First-principles data

SrPdAg4 in F-43m by PBEsol → Drude plasma energy (mean over directions) 4.766 eV, resistivity times mean free path, ρλ (mean over directions) 17.81 10⁻¹⁶ Ω m², Poisson's ratio (Hill average) 0.352, longitudinal speed of sound in a polycrystal 3.751 km/s, transverse speed of sound in a polycrystal 1.791 km/s, elastic Debye temperature 223.2 K
YAgZn in P-6m2, keeping the YAgAl lattice by HSE06 → density of states within about 0.4 eV of the Fermi level 0.575 states/eV per atom
HfPd3 in Pm-3m by r2SCAN → density of states within about 0.2 eV of the Fermi level 0.196 states/eV per atom, mean Fermi velocity 3.524 10⁵ m/s, Drude plasma energy (mean over directions) 2.595 eV, resistivity times mean free path, ρλ (mean over directions) 50.47 10⁻¹⁶ Ω m²
half-Heusler LiZnAs, at 3 gigapascals by LDA → computed smallest direct gap 0.983 eV [measured: LiZnAs (F-43m) at ambient pressure: band gap 1.51 eV]
ordered LaAl1.5Ga0.5 in Pmm2, keeping the La2Al3Si lattice by PBEsol (remark: doubtful) → density of states within about 0.2 eV of the Fermi level 0.739 states/eV per atom
ordered Mg0.25Cd0.25Hg0.5S in Cm by MACE-MPA-0 (machine-learned potential) → volume 26 Å³ per atom
KAu2P2 in I4/mmm by HSE06 → formation energy -0.1 eV per atom
LuNbS4 in C2/c by PBEsol → bulk modulus 84 GPa
Sc3Ti3Ru2Al4 in I4/mmm by r2SCAN → volume 17 Å³ per atom
NaInS2 in P-3m1 by WC → bulk modulus 49 GPa
Ba2LuBiO6 in Fm-3m by PBEsol → computed smallest direct gap 1.887 eV
Na5HBr3F in Cm by PBEsol → static dielectric constant 12
HfAg5 in P4/mmm, +1% (001) biaxial strain by HSEsol → volume 18 Å³ per atom
Sc2AlTl in Fm-3m by PBEsol → density of states within about 0.2 eV of the Fermi level 0.628 states/eV per atom, mean Fermi velocity 2.956 10⁵ m/s
KAu2SbSe4 in I-42m by HSE06 → density of states within about 0.2 eV of the Fermi level 0.424 states/eV per atom
CdPtSn2O6 in Cmmm by PBEsol → lowest optical phonon at the zone centre (negative if imaginary) 60.18 cm⁻¹
Ce3FeN in Pm-3m by PBEsol (remark: not the ground state) → density 7.756 g/cm³, mean distance to the nearest neighbour 2.554 Å, lattice constant a 4.717 Å, mean distance from the Fe site to its 12 nearest neighbours 3.335 Å
GeTe2 in Pbcn, [100]–[001] shear strain: +6.75% by r2SCAN → mean distance to the nearest neighbour 2.847 Å, shortest distance from Ge to its first shell of neighbours 2.895 Å, longest distance from Ge to its first shell of neighbours 3.196 Å
CsKBr2 in Fm-3m by HSE06 → computed band gap 5.2 eV
ordered SnS0.5Se1.5 in P-3m1, keeping the Pt2SSe3 lattice by r2SCAN (remark: doubtful: the gap is so narrow that the bands may be crossed or inverted) → computed smallest direct gap 0.606 eV
CaAg2In in P4/mmm by r2SCAN → lowest optical phonon at the zone centre (negative if imaginary) 40.70 cm⁻¹
ordered Cd0.2Hg0.8Se0.2S0.4Te0.4 in Cm by PBEsol → formation energy -0.2 eV per atom
RbSrCO3F in P-6m2 by r2SCAN+D3(BJ) → lowest optical phonon at the zone centre (negative if imaginary) 93.21 cm⁻¹, mean electronic relative permittivity 2.323, long-wavelength refractive index (mean over directions) 1.524, birefringence (extraordinary less ordinary index) -0.104
SrO in P63/mmc, started as P63/mmc by LDA (remark: doubtful: it includes the strain energy of another functional's geometry) → energy relative to the rocksalt structure 95.23 meV/atom
BaPdGa in P4/nmm by optB88-vdW (remark: doubtful: it includes the strain energy of another functional's geometry) → formation energy -0.6 eV per atom
HgPb3S2Se2 in Pmm2 by SCAN → computed band gap 0.0 eV
Mg2ScZrAu2Cu2 in P-4m2 by PBEsol → volume 17 Å³ per atom
AgAlTe2 in I-42d, -1.6% uniaxial strain along [110] by HLE16 → computed smallest direct gap 1.903 eV [measured: unstrained AgAlTe2 (chalcopyrite, I-42d): band gap 2.27 eV (300 K)]
BaSr3Pd in Pm-3m by LAK (remark: doubtful: it includes the strain energy of another functional's geometry) → formation energy -0.3 eV per atom
MoO3-II in P21/m, +4.5% biaxial strain in the (001) plane by rVV10 (remark: without LO-TO splitting) → highest zone-center phonon frequency 982 cm⁻¹ [measured: unstrained MoO3 (Pnma): highest zone-centre phonon 996 cm⁻¹ (298 K, b_u Mo-O stretch, infrared)]
FrCs2I3Br6 in C2/m by DD-RSH-CAM → computed smallest direct gap 4.101 eV
PtRh4Ti5 in P4/mmm by PBEsol (remark: doubtful: the cell is unstable against strain in DFT) → elastic constant C11 204.6 GPa, elastic constant C12 258.0 GPa, elastic constant C13 152.1 GPa, elastic constant C33 333.3 GPa, elastic constant C44 60.24 GPa